ωB97M-V//ωB97X-D3(BJ) gives gas-phase bond cleavage of the SiO cation yielding Si + O⁺ (remark: not checked against measurements; unsure, as CCSD(T) disagrees) a D(0 K) of 10.54 eV.

ωB97M-V//ωB97X-D3(BJ) gives the gas-phase dissociation Ru(allyl)Br⁺ → Ru(allyl)⁺ + Br (remark: not checked against measurements; a ground state's spin is unsure) a D(0 K) of 2.08 eV.

ωB97M-V//ωB97X-D3(BJ) gives the SO₂F⁻ + F dissociation channel of isolated SO₂F₂⁻ (remark: not checked against measurements) a D(0 K) of 1.86 eV.

ωB97M-V//ωB97X-D3(BJ) predicts that the gas-phase dissociation Ru(CO)3(tBu-dad)⁻ → Ru(CO)2(tBu-dad)⁻ + CO (tBu-dad: 1,4-di-tert-butyl-1,4-diazabutadiene) (remark: not checked against measurements) has a D(0 K) of 0.78 eV.

ωB97M-V//ωB97X-D3(BJ) gives the Rh(CO)⁻ + N₂ dissociation channel of gas-phase Rh(CO)(N₂)⁻ (remark: not checked against measurements; unsure, as CCSD(T) disagrees) a D(0 K) of 1.00 eV.

ωB97M-V//ωB97X-D3(BJ) gives the gas-phase dissociation GeF4(NHMe2)⁺ (in loosely held pieces) → GeF3(NHMe2)⁺ + F (remark: not checked against measurements) a D(0 K) of 2.87 eV.

ωB97M-V//ωB97X-D3(BJ) gives the gas-phase dissociation Zn(NHMe)⁺ → Zn⁺ + NHMe (remark: not checked against measurements; a ground state's spin is unsure; the ion is at best metastable) a D(0 K) of 2.32 eV.

ωB97M-V//ωB97X-D3(BJ) gives the gas-phase dissociation RuMe4⁻ → RuMe3⁻ + CH3 (remark: not checked against measurements) a D(0 K) of 2.10 eV.

ωB97M-V//ωB97X-D3(BJ) gives the CBr⁻ + H dissociation channel of isolated CHBr⁻ (remark: not checked against measurements) a D(0 K) of 3.42 eV.

ωB97M-V//ωB97X-D3(BJ) gives the gas-phase dissociation Ti(CH2SiMe3)Cl3⁺ → TiCl3⁺ + CH2SiMe3 (remark: not checked against measurements; the ion is at best metastable) a D(0 K) of 2.23 eV.

ωB97M-V//ωB97X-D3(BJ) predicts that the gas-phase dissociation Zr(MeCp)2(OMe)⁺ → Zr(MeCp)(OMe)⁺ + MeCp (remark: not checked against measurements) has a D(0 K) of 4.55 eV.

ωB97M-V//ωB97X-D3(BJ) predicts that the gas-phase dissociation SiF2ClBr⁺ → SiF2Br + Cl⁺ (remark: not checked against measurements) has a D(0 K) of 6.64 eV.